DFT results

Within r2SCAN+rVV10, one NO molecule in a-Si4O5N2 (guest stationary in the most stable position of one cell, its centre 2.79 Å from the nearest atom of the empty glass, nearest guest–host pair N–O at 2.72 Å) (remark: a learned potential made the glass; the search can miss sites where the gas takes an electron or reacts; a structure isn't fully relaxed) is found to have a highest harmonic vibrational wavenumber of the guest in the rigid glass of 1960 cm⁻¹, a 2nd highest harmonic normal-mode frequency of the gas species with the glass network fixed of 190 cm⁻¹, a 3rd largest harmonic wavenumber of the guest species with the host immobilized of 140 cm⁻¹, a harmonic wavenumber ν̃ of the 4th highest guest mode in a rigid glass matrix of 90 cm⁻¹ and a harmonic wavenumber ν̃ of the 5th highest guest mode in a rigid glass matrix of 90 cm⁻¹.
One He atom in hydrogen-free a-SiOC containing 9 at.% carbon (Si42C10O64 cell) (TS geometry, bottleneck site of one supercell, within a ring formed by 12 Si, 1 C and 11 O atoms, centred 2.86 Å from the closest atom of the undistorted network, shortest contact He···O = 2.87 Å) was studied in r2SCAN+rVV10 (remark: the glass is a bond-switching model; the top is approximate, as no saddle converged), where its highest harmonic vibrational wavenumber of the guest in the rigid glass equals 150 cm⁻¹ and its 2nd highest harmonic normal-mode frequency of the gas species with the glass network fixed equals 80 cm⁻¹.
One NH3 molecule in a-SiO2 (transition state at a single cell's bottleneck: centre to nearest atom of the empty glass 2.17 Å, ring composition 9 Si and 9 O, shortest guest–glass separation H···O 2.05 Å) was studied in r2SCAN+rVV10 (remark: a learned potential made the glass), where its highest harmonic vibrational wavenumber of the guest in the rigid glass equals 3580 cm⁻¹, its 2nd highest harmonic normal-mode frequency of the gas species with the glass network fixed equals 3550 cm⁻¹, its 3rd largest harmonic wavenumber of the guest species with the host immobilized equals 3450 cm⁻¹, its harmonic wavenumber ν̃ of the 4th highest guest mode in a rigid glass matrix equals 1650 cm⁻¹, its harmonic wavenumber ν̃ of the 5th highest guest mode in a rigid glass matrix equals 1630 cm⁻¹ and its harmonic wavenumber ν̃ of the 6th highest guest mode in a rigid glass matrix equals 1190 cm⁻¹.
Within r2SCAN+rVV10, one HCl molecule in amorphous SiO2 with one OH group per six Si atoms (Si36O75H6 model) (guest stationary in the most stable position of one cell, its centre 3.33 Å from the nearest atom of the empty glass, nearest guest–host pair H–O at 2.00 Å) (remark: the glass is a bond-switching model) is found to have a highest harmonic vibrational wavenumber of the guest in the rigid glass of 2670 cm⁻¹, a 2nd highest harmonic normal-mode frequency of the gas species with the glass network fixed of 500 cm⁻¹, a 3rd largest harmonic wavenumber of the guest species with the host immobilized of 400 cm⁻¹, a harmonic wavenumber ν̃ of the 4th highest guest mode in a rigid glass matrix of 80 cm⁻¹, a harmonic wavenumber ν̃ of the 5th highest guest mode in a rigid glass matrix of 70 cm⁻¹ and a harmonic wavenumber ν̃ of the 6th highest guest mode in a rigid glass matrix of 40 cm⁻¹.
Within r2SCAN+rVV10, one Cl2 molecule in borophosphosilicate glass with three B and two P to 14 Si (modelled as Si28B6P4O75) (at one cell's bottleneck, in a ring of 7 Si, 3 B, 1 P and 11 O atoms, centred 1.73 Å from the nearest atom of the undisturbed glass, closest contact Cl to B 2.62 Å, at the transition state) (remark: the glass is a bond-switching model; bonds of the glass change) is found to have a highest harmonic vibrational wavenumber of the guest in the rigid glass of 580 cm⁻¹, a 2nd highest harmonic normal-mode frequency of the gas species with the glass network fixed of 180 cm⁻¹, a 3rd largest harmonic wavenumber of the guest species with the host immobilized of 180 cm⁻¹, a harmonic wavenumber ν̃ of the 4th highest guest mode in a rigid glass matrix of 150 cm⁻¹ and a harmonic wavenumber ν̃ of the 5th highest guest mode in a rigid glass matrix of 110 cm⁻¹.
One triplet O2 molecule in porous organosilicate glass (SiCOH) with a CH3:Si ratio of 2:3 (Si27C18O45H54 model) (guest stationary in the most stable position of one cell, its centre 3.1 Å from the nearest atom of the empty glass, nearest guest–host pair O–H at 2.83 Å) was studied in r2SCAN+rVV10 (remark: the glass is a bond-switching model; the search can miss sites where the gas takes an electron or reacts), where its highest harmonic vibrational wavenumber of the guest in the rigid glass equals 1640 cm⁻¹, its 2nd highest harmonic normal-mode frequency of the gas species with the glass network fixed equals 80 cm⁻¹, its 3rd largest harmonic wavenumber of the guest species with the host immobilized equals 60 cm⁻¹, its harmonic wavenumber ν̃ of the 4th highest guest mode in a rigid glass matrix equals 50 cm⁻¹, its harmonic wavenumber ν̃ of the 5th highest guest mode in a rigid glass matrix equals 40 cm⁻¹ and its harmonic wavenumber ν̃ of the 6th highest guest mode in a rigid glass matrix equals 40 cm⁻¹.
One Ne atom in low-k organosilicate glass (SiCOH) with a 1:1 CH3:Si ratio (Si22C22O33H66 supercell) (guest stationary in the most stable position of one cell, its centre 2.54 Å from the nearest atom of the empty glass, nearest guest–host pair Ne–H at 2.61 Å) was studied in r2SCAN+rVV10 (remark: the glass is a bond-switching model), where its highest harmonic vibrational wavenumber of the guest in the rigid glass equals 80 cm⁻¹, its 2nd highest harmonic normal-mode frequency of the gas species with the glass network fixed equals 60 cm⁻¹ and its 3rd largest harmonic wavenumber of the guest species with the host immobilized equals 40 cm⁻¹.
Within r2SCAN+rVV10, one NH3 molecule in CH2-bridged OSG (SiCOH) with CH2 at 25% of the bridging sites (modeled as Si32C16O48H32) (TS at the bottleneck of a single cell, center 0.84 Å from the nearest atom of the guest-free glass, closest contact d(H···H) = 1.97 Å) (remark: the glass is a bond-switching model; what the saddle joins is unconfirmed; a lower path may be missing; the top is approximate, as no saddle converged) is found to have a highest harmonic vibrational wavenumber of the guest in the rigid glass of 3570 cm⁻¹, a 2nd highest harmonic normal-mode frequency of the gas species with the glass network fixed of 3570 cm⁻¹, a 3rd largest harmonic wavenumber of the guest species with the host immobilized of 3450 cm⁻¹, a harmonic wavenumber ν̃ of the 4th highest guest mode in a rigid glass matrix of 1660 cm⁻¹, a harmonic wavenumber ν̃ of the 5th highest guest mode in a rigid glass matrix of 1650 cm⁻¹ and a harmonic wavenumber ν̃ of the 6th highest guest mode in a rigid glass matrix of 1120 cm⁻¹.
One Ne atom in sp²-bonded amorphous BN (transition state at a single cell's bottleneck: centre to nearest atom of the empty glass 2.15 Å, ring composition 8 B and 8 N, shortest guest–glass separation Ne···N 2.33 Å) was studied in r2SCAN+rVV10 (remark: the glass is a bond-switching model), where its highest harmonic vibrational wavenumber of the guest in the rigid glass equals 350 cm⁻¹ and its 2nd highest harmonic normal-mode frequency of the gas species with the glass network fixed equals 160 cm⁻¹.
One Kr atom in amorphous Si40C44H60 (SiC:H, [H] = 42 at.%) (guest stationary in the most stable position of one cell, its centre 1.64 Å from the nearest atom of the empty glass, nearest guest–host pair Kr–H at 2.37 Å) was studied in r2SCAN+rVV10 (remark: the glass is a bond-switching model), where its highest harmonic vibrational wavenumber of the guest in the rigid glass equals 130 cm⁻¹, its 2nd highest harmonic normal-mode frequency of the gas species with the glass network fixed equals 90 cm⁻¹ and its 3rd largest harmonic wavenumber of the guest species with the host immobilized equals 80 cm⁻¹.
One HCl molecule in a-SiCN:H (21 at.% H, Si46N32C26H28) (guest stationary in the most stable position of one cell, its centre 2.68 Å from the nearest atom of the empty glass, nearest guest–host pair H–N at 1.68 Å) was studied in r2SCAN+rVV10 (remark: the glass is a bond-switching model; for the intact gas, which may also react with the glass), where its highest harmonic vibrational wavenumber of the guest in the rigid glass equals 1860 cm⁻¹, its 2nd highest harmonic normal-mode frequency of the gas species with the glass network fixed equals 810 cm⁻¹, its 3rd largest harmonic wavenumber of the guest species with the host immobilized equals 750 cm⁻¹, its harmonic wavenumber ν̃ of the 4th highest guest mode in a rigid glass matrix equals 150 cm⁻¹, its harmonic wavenumber ν̃ of the 5th highest guest mode in a rigid glass matrix equals 100 cm⁻¹ and its harmonic wavenumber ν̃ of the 6th highest guest mode in a rigid glass matrix equals 40 cm⁻¹.
One CH4 molecule in hydrogenated amorphous carbon (a-C:H) with 36% H (modelled as C96H54) (at one cell's bottleneck, centred 1.65 Å from the nearest atom of the undisturbed glass, closest contact H to H 1.74 Å, at the transition state) was studied in r2SCAN+rVV10 (remark: the glass is a bond-switching model), where its harmonic wavenumber ν̃ of the 7th highest guest mode in a rigid glass matrix equals 1370 cm⁻¹, its harmonic wavenumber ν̃ of the 8th highest guest mode in a rigid glass matrix equals 1340 cm⁻¹, its harmonic wavenumber ν̃ of the 9th highest guest mode in a rigid glass matrix equals 1320 cm⁻¹, its harmonic wavenumber ν̃ of the 10th highest guest mode in a rigid glass matrix equals 690 cm⁻¹, its harmonic wavenumber ν̃ of the 11th highest guest mode in a rigid glass matrix equals 490 cm⁻¹ and its harmonic wavenumber ν̃ of the 12th highest guest mode in a rigid glass matrix equals 420 cm⁻¹.
One CO2 molecule in H-containing amorphous SiBCN (8 at.% H, simulated as Si28B24N54C8H10) (at one cell's bottleneck, in a ring of 5 Si, 4 B, 1 C and 8 N atoms, centred 1.32 Å from the nearest atom of the undisturbed glass, closest contact O to H 2.04 Å, at the transition state) was studied in r2SCAN+rVV10 (remark: the glass is a bond-switching model; for the intact gas, which may also react with the glass), where its harmonic wavenumber ν̃ of the 7th highest guest mode in a rigid glass matrix equals 160 cm⁻¹ and its harmonic wavenumber ν̃ of the 8th highest guest mode in a rigid glass matrix equals 90 cm⁻¹.
Within r2SCAN+rVV10, one Ne atom in a-SiCN:H (39 at.% H, Si36N22C28H54) (guest stationary in the most stable position of one cell, its centre 2.67 Å from the nearest atom of the empty glass, nearest guest–host pair Ne–H at 2.67 Å) (remark: the glass is a bond-switching model) is found to have a highest harmonic vibrational wavenumber of the guest in the rigid glass of 40 cm⁻¹, a 2nd highest harmonic normal-mode frequency of the gas species with the glass network fixed of 30 cm⁻¹ and a 3rd largest harmonic wavenumber of the guest species with the host immobilized of 30 cm⁻¹.
Within r2SCAN+rVV10, one CO molecule in phosphorus-doped oxide (PSG) with 1 P per 8 Si (Si32P4O74 cell) (guest stationary in the most stable position of one cell, its centre 3.23 Å from the nearest atom of the empty glass, nearest guest–host pair C–O at 3.14 Å) (remark: the glass is a bond-switching model) is found to have a highest harmonic vibrational wavenumber of the guest in the rigid glass of 2170 cm⁻¹, a 2nd highest harmonic normal-mode frequency of the gas species with the glass network fixed of 130 cm⁻¹, a 3rd largest harmonic wavenumber of the guest species with the host immobilized of 80 cm⁻¹, a harmonic wavenumber ν̃ of the 4th highest guest mode in a rigid glass matrix of 70 cm⁻¹, a harmonic wavenumber ν̃ of the 5th highest guest mode in a rigid glass matrix of 60 cm⁻¹ and a harmonic wavenumber ν̃ of the 6th highest guest mode in a rigid glass matrix of 50 cm⁻¹.
Within r2SCAN+rVV10, one triplet O2 molecule in H-containing amorphous SiOCN (11 at.% H, simulated as Si40O40N18C10H14) (at one cell's bottleneck, in a ring of 7 Si, 2 N and 5 O atoms, centred 1.73 Å from the nearest atom of the undisturbed glass, closest contact O to O 2.37 Å, at the transition state) (remark: the glass is a bond-switching model; the search can miss sites where the gas takes an electron or reacts) is found to have a highest harmonic vibrational wavenumber of the guest in the rigid glass of 1600 cm⁻¹, a 2nd highest harmonic normal-mode frequency of the gas species with the glass network fixed of 340 cm⁻¹, a 3rd largest harmonic wavenumber of the guest species with the host immobilized of 330 cm⁻¹, a harmonic wavenumber ν̃ of the 4th highest guest mode in a rigid glass matrix of 220 cm⁻¹ and a harmonic wavenumber ν̃ of the 5th highest guest mode in a rigid glass matrix of 180 cm⁻¹.
Within r2SCAN+rVV10, one H2 molecule in hydrogenated amorphous silicon, with 10% H (modelled as H12Si108) (at one cell's lowest site, centred 2.32 Å from the nearest atom of the undisturbed glass, closest contact H to H 2.17 Å, at rest) (remark: a learned potential made the glass) is found to have a highest harmonic vibrational wavenumber of the guest in the rigid glass of 4280 cm⁻¹, a 2nd highest harmonic normal-mode frequency of the gas species with the glass network fixed of 380 cm⁻¹, a 3rd largest harmonic wavenumber of the guest species with the host immobilized of 210 cm⁻¹, a harmonic wavenumber ν̃ of the 4th highest guest mode in a rigid glass matrix of 190 cm⁻¹ and a harmonic wavenumber ν̃ of the 5th highest guest mode in a rigid glass matrix of 130 cm⁻¹.
Within r2SCAN+rVV10, one H2O molecule in Si36F8O68 model of FSG (SiOF) containing 7 atom % F (transition state at a single cell's bottleneck: centre to nearest atom of the empty glass 2.32 Å, ring composition 8 Si and 8 O, shortest guest–glass separation H···O 1.85 Å) (remark: the glass is a bond-switching model) is found to have a harmonic wavenumber ν̃ of the 7th highest guest mode in a rigid glass matrix of 250 cm⁻¹ and a harmonic wavenumber ν̃ of the 8th highest guest mode in a rigid glass matrix of 140 cm⁻¹.
Within r2SCAN+rVV10, one H2 molecule in a-AlN (transition state at a single cell's bottleneck: centre to nearest atom of the empty glass 1.74 Å, ring composition 3 Al and 3 N, shortest guest–glass separation H···N 1.70 Å) (remark: a learned potential made the glass; for the intact gas, which may also react with the glass) is found to have a highest harmonic vibrational wavenumber of the guest in the rigid glass of 3830 cm⁻¹, a 2nd highest harmonic normal-mode frequency of the gas species with the glass network fixed of 1510 cm⁻¹, a 3rd largest harmonic wavenumber of the guest species with the host immobilized of 1440 cm⁻¹, a harmonic wavenumber ν̃ of the 4th highest guest mode in a rigid glass matrix of 1010 cm⁻¹ and a harmonic wavenumber ν̃ of the 5th highest guest mode in a rigid glass matrix of 960 cm⁻¹.